First-principles data

the gas-phase dissociative ionization e⁻ + PdMe2 → PdMe⁺ + CH3 + 2 e⁻ was studied in r2SCAN-D4//ωB97X-D3(BJ) (remark: not checked against measurements), where its thermochemical threshold energy at 0 K equals 10.25 eV.

the aqueous oxidation of the Ge-Si bond of GeH2(SiH3)-SiH3 (a cluster model of SiGe) by peracetic acid with HF (3 additional explicit water molecules, 1 M preassociated etchant, single-step oxidation) was studied in ωB97M-V/C-PCM//B3LYP-D4 (remark: this method missed its lab check), where its Gibbs energy of the reactant complex relative to the separated reactants (25 °C) equals 37.6 kJ/mol, its Gibbs energy of the transition state relative to the separated reactants (Ge-O forms, Si-O forms, Ge-Si breaks, O-O breaks and 2 H transfers, 25 °C) equals 117.7 kJ/mol and its Gibbs energy of the product complex relative to the separated reactants (25 °C) equals -395.7 kJ/mol.

the reaction producing Ga(OH)2(OOH)(H2O) plus Ga(OH)2(NH2)(H2O) from Ga(OH)2(NHGa(OH)2(H2O))(H2O) and H2O2 in aqueous medium (purely implicit solvation in pure water, undissociated molecules at 1 M) was studied in r2SCAN-D4/SMD//B3LYP-D4 (remark: checked against only a few measurements), where its Gibbs energy of reaction at 25 °C equals 0.4 kJ/mol.

Within HSE06 ΔSCF on r2SCAN+rVV10 geometries, a surface Ga atom (bonded to 3 O, and to F of the adsorbate; 1.2 Å below the adsorbate-free surface's top heavy atom) beside intact adsorbed WF6 on bare amorphous InGaZnO4 (coverage 0.86 per nm²) (remark: its lab check passed, but had no case like this; one small patch, and a learned potential made the glass; partly dissociated, with a bond stretched by over 18%; its calibration, in a metal, may not carry over; a bond of the surface opens) is found to have a core-level Ga 2p3/2 binding energy (from the vacuum level of the adsorbate-free surface, calibrated to one measured line) of 1124.30 eV.